crystal; symmetry; system; theory; remark; result
lone Ge ad-atom on Ta(110); -; -; r²SCAN+rVV10; not checked against measurements; adsorption energy relative to the free atom (negative = bound) -5.197 eV
reaction Pt(MeCp)(CH3)3(g) + (CH3)3CNH2(g) → Pt(s) + CH3C(CH2)NH2(g) + 5 C2H4(g); -; -; RPBE//rev-vdW-DF2; this method missed its lab check, putting depositions too far uphill; "ΔE_elec of reaction 1.71 eV; reaction free energy ΔG(T = 200 °C, p_i = 1 bar for each gas) -1.55 eV; reaction free energy ΔG(T = 300 °C, p_i = 1 bar for each gas) -2.16 eV; reaction free energy ΔG(T = 400 °C, p_i = 1 bar for each gas) -2.77 eV"
the reaction Mo(N(CH3)2)4(NH3)* → Mo(N(CH3)2)3(NH3)* + N(CH3)2* on Mo/N-terminated β-Mo2N(001); -; -; RPBE//rev-vdW-DF2; this method puts whole depositions too far uphill; energy of reaction with all species adsorbed separately -1.36 eV
hydrogen interstitial defect in amorphous In-Si-Zn oxide of metal composition In:Si:Zn = 3:1:2; -; -; DFT (r2SCAN); "a learned potential made the glass; not checked against measurements; the RPA puts such levels lower in energy; some of its traps are shallow in r2SCAN, and may ionise in a larger cell"; "standard deviation of the (+1/-1) charge transition level over sites 0.26 eV; transition energy E(+1/-1), standard deviation over sites, after any downhill jump in each charge state 0.25 eV"
Hf1 O2; Pca21; O_i-O_i complex, charge -1, spin 1/2, about C1 symmetry, nucleus: Hf with 8 O at 2.03 to 2.29 Å, 4.29 Å from the atom with the most spin; DD-PBE0 on HSE06 geometries; "this charge is never the stable one; the electron may be partly the host's own"; site spin magnetisation (Voronoi-cell integration) 0.017 electrons
bare InP(110); -; "C atom (bonded to 3 H and N; one of 4 alike) of intact adsorbed SiMe2(NMe2)2, coverage 0.68 per nm²"; HSE06 ΔSCF on r²SCAN+rVV10 geometries; its lab check passed, but had no case like this; C 1s core ionization energy (relative to the vacuum level of the surface with no adsorbate, calibrated using one experimental peak) 290.88 eV
(101) face of α-cristobalite SiO2 carrying 4.9 NH2 per nm²; -; "etch step (*O)2SiF2 + HF(g) + NH3(g) → (*O)SiF3 + *OH + NH3(g) (HF breaking the Si-O back bond, with NH3 as the proton's relay; once the site has reacted with 1 HF), 1.63 nm² surface cell"; r²SCAN+rVV10; "this method missed its lab check on barriers; the products lie above the transition state; the saddle covers only part of the step; the surface is metastable, as it has a lower form"; "forward barrier from the adsorbed state 0.44 eV; transition-state energy minus the sum of the isolated reactant energies -0.86 eV"
the reaction Si2H6* → 2 SiH3* on Ru(0001) precovered with 1.9 acac per nm²; -; 1.59 nm² cell, acac: acetylacetonate; harmonic transition-state theory on r²SCAN+rVV10//rev-vdW-DF2; "the same calculation in rev-vdW-DF2 missed its lab check on clean surfaces' barriers; the barrier may be too high, as the path starts above the reactants' lowest state; an earlier saddle may be higher"; log10 of the unblocked reaction probability per gas-surface encounter at 300 °C (no blocking by the layer) 0.0
reaction IrCp(CO)2(g) + 5/2 NH3(g) → Ir(s) + 5/2 C2H4(g) + 2 CO(g) + 5/4 H2(g) + 5/4 N2(g); -; -; optB88-vdW//rev-vdW-DF2; this method missed its lab check, putting depositions too far uphill; "ΔE_elec of reaction 2.86 eV; reaction free energy ΔG(T = 200 °C, p_i = 1 bar for each gas) -0.10 eV; reaction free energy ΔG(T = 300 °C, p_i = 1 bar for each gas) -0.60 eV; reaction free energy ΔG(T = 400 °C, p_i = 1 bar for each gas) -1.11 eV"
SiF4/In0.5Ga0.5As(110), clean surface; -; non-dissociative adsorption, θ = 0.69 nm⁻²; HSE06-D3//r²SCAN+rVV10; "the same calculation in r2SCAN+rVV10 missed its lab check; the alloy is an ordered stand-in"; adsorption energy E_ads (negative = exothermic) -0.43 eV
gaseous Mo(CO)5(py); -; name: pentacarbonyl(pyridine)molybdenum; binary-encounter-Bethe (BEB) theory on G0W0 levels//ωB97X-D3(BJ); not checked against measurements; "total ionization cross section at an incident electron energy of 8 eV 0.378 Å²; total ionization cross section at an incident electron energy of 10 eV 1.65 Å²; total ionization cross section at an incident electron energy of 12 eV 3.03 Å²; total ionization cross section at an incident electron energy of 15 eV 5.59 Å²; total ionization cross section at an incident electron energy of 20 eV 12.4 Å²; total ionization cross section at an incident electron energy of 30 eV 22.9 Å²"
amorphous Ga2O3; -; "O atom (bonded to 3 Ga; 3.27 Å from the defect) at an O vacancy holding one H (charge -1; as H on metal; the missing O was bonded to 3 Ga; nearest metals Ga at 1.5 Å, Ga at 1.7 Å, Ga at 2.0 Å, Ga at 3.1 Å and Ga at 3.3 Å)"; HSE06 on r²SCAN geometries; "such values missed their lab check; a learned potential made the glass; metals trap two of the electrons"; ¹⁷O quadrupole coupling C_Q (eQV_zz/h) 6.63 MHz
bare Cu(111); -; reaction CoCp(CO)2 → Co(C5H5)(CO)* + CO* (dissociative adsorption), 0.88 nm² cell; RPBE//r²SCAN+rVV10; "r2SCAN+rVV10 missed its lab check on barriers; a structure isn't fully relaxed"; "E_a (relative to the adsorbed state) 0.32 eV; ΔE‡ measured from the infinitely separated reactants 1.01 eV; reverse activation energy 0.52 eV; max(E_j − E_i) over all states i and later states j of the reaction path 1.01 eV"
O2 adsorbed on a β-Si3N4(10-10) surface terminated with 4.5 NH2 nm⁻² and 4.5 NH nm⁻²; -; coverage 0.76 per nm², reacted: split into O (on Si) and NOH2 (with NH2 from the surface, unbound), 1 O-O bond opened; RPBE-D3//r²SCAN+rVV10; "not checked against measurements; other products may be lower"; energy change on reactive adsorption of the gas-phase molecule (negative if exothermic) -0.32 eV
bare Co(0001) surface; -; "surface Co atom (bonded to H and 9 Co; 0.1 Å above the adsorbate-free surface's top heavy atom) beside intact adsorbed SiH(NMe2)3, at a coverage of 1.19/nm²"; RPBE ΔSCF on r²SCAN+rVV10 geometries; "its lab check passed, but had no case like this; at best metastable, as a reacted form is lower; about the mean of a spin-split line"; Co 2p3/2 binding energy shift relative to the substrate peak -0.13 eV
gaseous Ga(CF3)3; -; name: tris(trifluoromethyl)gallium; binary-encounter-Bethe (BEB) theory on Hartree-Fock orbitals with an ωB97M-V threshold; "not checked against measurements; its ionization threshold is unsure"; electron energy at the ionization cross section maximum 124 eV
reaction Co(acac)2* → Co(CH3C(O)CHC(CH2)O)(acac)* + H* on Si-terminated CoSi2(111) precovered with 8.1 H per nm²; -; 1.49 nm² cell, acac: acetylacetonate; RPBE//rev-vdW-DF2; "the layer has a lower arrangement that the search missed; the reactant is unbound in this method, so this means little"; activation energy (E_a) relative to the adsorbed reactant state 0.54 eV
complexation reaction [MoO(OH)3(H2O)] + C2H5NO2 ⇌ [MoO(C2H4NO2)(OH)2(H2O)] + H2O in aqueous medium; -; ligand, in any protonation state: glycinate; ωB97M-V/SMD//B3LYP-D4 with 12 explicit outer waters; not checked against measurements, and ωB97M-V/SMD's mean absolute error on binding constants is 2.5 log units; "log_10 K (25 °C) 1.7; standard molar Gibbs energy of reaction at 25 °C -9.7 kJ mol⁻¹"
corundum (Al2O3); -; C_Al-Mg_Al complex, charge +3, spin 3/2, about C1 symmetry, nucleus: O with 3 Al at 1.86 to 2.00 Å, 2.77 Å from the atom with the most spin; hybrid DFT (HSE06); the ground state is unsure; N_p↑ − N_p↓ in the atom's PAW sphere 0.587 electrons
Hf2Si2O5N2 (amorphous); -; reaction Si-O + HCl → Si-Cl + H-O of one molecule with one Si-O bond, at one Si–O bond, 1.58 Å long, picked to give a low transition state, the attacked Si bound to 4 O and the leaving O bound to 1 Si and 1 Hf at 139° to the bond, once reacted; r²SCAN+rVV10; "a learned potential made the glass; other bonds change too; the molecule splits at another bond first; the attacked bond doesn't fully break"; "leaving-group distance d(Si–O_lg) at the attacked Si 1.78 Å; distance between the attacked Si and the Cl of the molecule 2.23 Å; interatomic distance between the reacting molecule's Cl and the migrating H 2.76 Å; r(leaving O···transferred H) 0.97 Å"
In-Ga-Zn oxide (amorphous, 3:1:1 metal atomic ratio); -; "In atom (bonded to 5 O; 3.78 Å from the defect) at an O vacancy (charge +2; the missing O was bonded to 2 In and 1 Ga; nearest metals Ga at 2.1 Å, In at 2.2 Å, In at 2.3 Å, In at 3.1 Å and Zn at 3.4 Å)"; LAK on r²SCAN geometries; "such values missed their lab check, which had only other elements; a learned potential made the glass"; ¹¹⁵In C_Q -295 MHz
third transition state in the aqueous cleavage of the Si-C bond of SiF3-CH2Si(OH)3 (a cluster model of SiC or SiCO) by F⁻; -; "3 further explicit waters, etchant at 1 mol/L, associative path; at this point: Si-C breaks and H transfer"; B3LYP-D4/C-PCM; -; "distance between the central Si and the leaving C 2.151 Å; absolute value of the imaginary frequency 1450 1/cm"
wurtzite GaN; P63mc; In_Ga-H_i complex, total spin moment of 1 μB in the 0 charge state and 0 μB in the -1 charge state, with a metastable structure in the 0 charge state; hybrid DFT (HSE06); "one charge is never the lowest (negative U); the pair isn't bound at some charges; such values missed their lab check"; "energy released on relaxing charge state 0 from the equilibrium geometry of charge state -1 to its own 0.77 eV; Huang–Rhys factor for lattice relaxation after the charge-state change -1 → 0, evaluated in charge state 0 19; effective phonon frequency ħΩ for charge state 0 in the 0/-1 configuration coordinate diagram 36 meV; energy released on relaxing charge state -1 from the equilibrium geometry of charge state 0 to its own 0.97 eV; Huang–Rhys factor for lattice relaxation after the charge-state change 0 → -1, evaluated in charge state -1 21; effective phonon frequency ħΩ for charge state -1 in the 0/-1 configuration coordinate diagram 43 meV"
Hf1 O4 Si1; I41/amd; N_i; r²SCAN with HSE06 band edges; "a lower state may be missing; an unsure finite-size correction; the carriers may be the host's own; a charge may not be stable; the host's gap may be too narrow"; "charge-state transition level (4+/3+) referenced to the VBM 0.45 eV; charge-state transition level (4+/3+) under the CBM 6.80 eV"